Computed values

When CsTaB₂O₆ [Pmn2₁, No. 31] is calculated with DFT-r2SCAN, the density is 4.90 g/cm³ and the cohesive energy is 6.60 eV/atom.

We ran r²SCAN+rVV10 on the bismuth molybdenum oxide Bi₂MoO₆ [Aea2, No. 41] and found that its density is 8.22 g/cm³, its energy above competing phases is -31 meV/atom and its cohesive energy is 4.93 eV/atom. In the lab, Bi2MoO6 (γ, Pca21) shows a density of 8.25 g/cm³ (X-ray density, X-ray diffraction).

When the potassium lead sulfide KPb₄S₅ [I4/m, No. 87] is calculated with DFT-PBEsol, the density is 6.68 g/cm³ and the states at Fermi level is 0.44 per eV per atom.

When Be2B3 [R-3m] is calculated with r²SCAN+rVV10, the density is 2.35 g/cm³, the energy above competing phases is 75 meV/atom, the cohesive energy is 5.35 eV/atom and the states at Fermi level is 0.10 per eV per atom.

We ran DFT-r2SCAN on LiBaPO₄ [P31c, No. 159] and found that its density is 4.03 g/cm³, its energy above competing phases is 7 meV/atom and its cohesive energy is 5.55 eV/atom.

When the gallium tin germanide GaSn₈Ge [P1, No. 1] is calculated with DFT-r2SCAN, the density is 5.57 g/cm³, the energy above competing phases is 28 meV/atom, the cohesive energy is 3.25 eV/atom and the states at Fermi level is 0.27 per eV per atom.

We ran r²SCAN+rVV10 on the strontium magnesium hydride SrMgH₄ [Cmc2₁, No. 36] and found that its density is 2.62 g/cm³, its energy above competing phases is -4 meV/atom and its cohesive energy is 2.69 eV/atom.

We ran r²SCAN+rVV10 on the mercury nickel sulfide HgNiS₂ [P2₁/c, No. 14] and found that its density is 7.28 g/cm³, its energy above competing phases is 77 meV/atom and its cohesive energy is 3.25 eV/atom.

We ran r²SCAN+rVV10 on the silver magnesium fluoride AgMgF₃ [R-3, No. 148] and found that its density is 4.78 g/cm³ and its cohesive energy is 4.27 eV/atom.

We ran r²SCAN+rVV10 on the lithium magnesium chloride LiMgCl₃ [Imm2, No. 44] and found that its density is 2.30 g/cm³, its energy above competing phases is 24 meV/atom and its cohesive energy is 3.64 eV/atom.

When the indium vanadium oxide InVO₄ [Cmm2, No. 35] (spin-paired calculation) is calculated with r²SCAN+rVV10, the density is 5.45 g/cm³ and the cohesive energy is 5.42 eV/atom. In the lab, InVO4 (phase not stated) shows a density of 4.61 g/cm³ (crystalline phase).

When InTaOF₄ [C2, No. 5] is calculated with r²SCAN+rVV10, the density is 5.90 g/cm³, the energy above competing phases is 25 meV/atom and the cohesive energy is 5.46 eV/atom.

We ran DFT-r2SCAN on the calcium scandium zirconium oxide Ca₃Sc₂Zr₃O₁₂ [Ia-3d, No. 230] and found that its density is 4.04 g/cm³ and its cohesive energy is 6.80 eV/atom.

We ran DFT-r2SCAN on ScZrCN [P4/nmm] and found that its density is 5.47 g/cm³, its energy above competing phases is 45 meV/atom, its cohesive energy is 7.08 eV/atom and its states at Fermi level is 0.07 per eV per atom.

We ran r²SCAN+rVV10 on the thallium chromium sulfide TlCrS₂ [R3m, No. 160] and found that its density is 6.54 g/cm³, its energy above competing phases is 1 meV/atom and its cohesive energy is 3.92 eV/atom.

We ran DFT-r2SCAN on Ba4GeTe2 [I-42d] and found that its density is 5.19 g/cm³, its energy above competing phases is 21 meV/atom and its cohesive energy is 3.83 eV/atom.